DFT-r2SCAN run on C3 Ga4 N1 Ti8 (space group P-3m1) finished: Re εr at 633 nm wavelength = 6.9, imaginary part of the dielectric function at 633 nm = 22
DFT-r2SCAN run on La2PtCuGe4 (space group Amm2) finished: Re εr at 633 nm wavelength = 0.70, imaginary part of the dielectric function at 633 nm = 19
DFT-r2SCAN run on CaTi2Pt2 (space group I4/mmm) finished: Re εr at 633 nm wavelength = 2.5, imaginary part of the dielectric function at 633 nm = 15
DFT-r2SCAN run on Ti4Ta2C5 (space group C2/m) finished: Re εr at 633 nm wavelength = 3.3, imaginary part of the dielectric function at 633 nm = 19
DFT-r2SCAN run on S1 Se2 Zr2 (space group Immm) finished: Re εr at 633 nm wavelength = 3.2, imaginary part of the dielectric function at 633 nm = 6.8
DFT-r2SCAN run on Ti2Ru3Si (space group Cmmm) finished: Re εr at 633 nm wavelength = 25, imaginary part of the dielectric function at 633 nm = 27
DFT-r2SCAN run on Nb1 Ni1 Zn1 (space group Pmma) finished: Re εr at 633 nm wavelength = 2.9, imaginary part of the dielectric function at 633 nm = 31
DFT-r2SCAN run on Ga2 Mn1 Ta6 (space group P-62m) finished: Re εr at 633 nm wavelength = 5.9, imaginary part of the dielectric function at 633 nm = 27
r2SCAN+rVV10 run on Ba1 Ca1 Zn1 (space group P4/nmm) finished: Re εr at 633 nm wavelength = -10, imaginary part of the dielectric function at 633 nm = 10
DFT-r2SCAN run on C1 Mo2 Si2 Y1 (space group P4/mmm) finished: Re εr at 633 nm wavelength = 1.0, imaginary part of the dielectric function at 633 nm = 24
DFT-r2SCAN run on Ba2 N2 Sn1 (space group Cmce) finished: Re εr at 633 nm wavelength = 8.6, imaginary part of the dielectric function at 633 nm = 3.2
DFT-r2SCAN run on Ni1 Pd3 Si4 (space group P2_1/m) finished: Re εr at 633 nm wavelength = 5.5, imaginary part of the dielectric function at 633 nm = 18
DFT-r2SCAN run on Ag1 Rh1 Sc2 (space group P4/mmm) finished: Re εr at 633 nm wavelength = -3.2, imaginary part of the dielectric function at 633 nm = 8.2
DFT-r2SCAN run on Ga1 La1 Ni1 (space group P2_1/c) finished: Re εr at 633 nm wavelength = 3.4, imaginary part of the dielectric function at 633 nm = 21
DFT-r2SCAN run on HfFe4Ag (space group F-43m) finished: Re εr at 633 nm wavelength = -6.0, imaginary part of the dielectric function at 633 nm = 21
DFT-r2SCAN run on Ca1 Pd6 Zn5 (space group Cmmm) finished: Re εr at 633 nm wavelength = -7.5, imaginary part of the dielectric function at 633 nm = 12
DFT-r2SCAN run on Cu1 Nb1 (space group Cmcm) finished: Re εr at 633 nm wavelength = -9.4, imaginary part of the dielectric function at 633 nm = 24
DFT-r2SCAN run on Ag1 Ba1 Mg11 (space group C2/m) finished: Re εr at 633 nm wavelength = -23, imaginary part of the dielectric function at 633 nm = 16
DFT-r2SCAN run on Cu2 Mg6 Sr1 (space group P4/mmm) finished: Re εr at 633 nm wavelength = -20, imaginary part of the dielectric function at 633 nm = 12
DFT-r2SCAN run on Cu1 Er1 Sn1 (space group P6_3/mmc) finished: Re εr at 633 nm wavelength = -6.0, imaginary part of the dielectric function at 633 nm = 17
DFT-r2SCAN run on In1 Ir2 Ta2 (space group P4/mbm) finished: Re εr at 633 nm wavelength = 10, imaginary part of the dielectric function at 633 nm = 27
DFT-r2SCAN run on Al2 Mg1 Rh3 (space group P4/mmm) finished: Re εr at 633 nm wavelength = -1.7, imaginary part of the dielectric function at 633 nm = 17
DFT-r2SCAN run on Mo1 Si1 V1 (space group P-62m) finished: Re εr at 633 nm wavelength = -5.7, imaginary part of the dielectric function at 633 nm = 35
DFT-r2SCAN run on Si6 Ti2 V1 (space group C222) finished: Re εr at 633 nm wavelength = 10, imaginary part of the dielectric function at 633 nm = 18
DFT-r2SCAN run on Fe3 Ge2 Ti2 (space group R3m) finished: Re εr at 633 nm wavelength = 13, imaginary part of the dielectric function at 633 nm = 22
r2SCAN+rVV10 run on Y3Te2S (space group I4/mmm) finished: Re εr at 633 nm wavelength = -2.6, imaginary part of the dielectric function at 633 nm = 6.6
DFT-r2SCAN run on Au1 Pd6 Sb1 (space group P-6m2) finished: Re εr at 633 nm wavelength = -6.3, imaginary part of the dielectric function at 633 nm = 20
DFT-r2SCAN run on Na2 Rh1 Sr6 (space group Fm-3m) finished: Re εr at 633 nm wavelength = -5.8, imaginary part of the dielectric function at 633 nm = 4.3
DFT-r2SCAN run on BaZn2Ge2 (space group I4/mmm) finished: Re εr at 633 nm wavelength = -4.1, imaginary part of the dielectric function at 633 nm = 12
r2SCAN+rVV10 run on Ag2 Br8 Na1 Pt1 (space group P2/m) finished: Re εr at 633 nm wavelength = 5.0, imaginary part of the dielectric function at 633 nm = 2.7
DFT-r2SCAN run on Pd2 Zn1 (space group I4/mmm) finished: Re εr at 633 nm wavelength = -8.3, imaginary part of the dielectric function at 633 nm = 16
DFT-r2SCAN run on Ca2 Ga3 (space group Fdd2) finished: Re εr at 633 nm wavelength = -7.7, imaginary part of the dielectric function at 633 nm = 23